Formula; Symmetry; Theory; Absorption of a small sphere in water (400 to 700 nm) [μm²/μm³]; Absorption of a small sphere in water (700 to 1350 nm) [μm²/μm³]
La2TiPt4Si3; P-4m2, #115; r²SCAN; 15; 7.9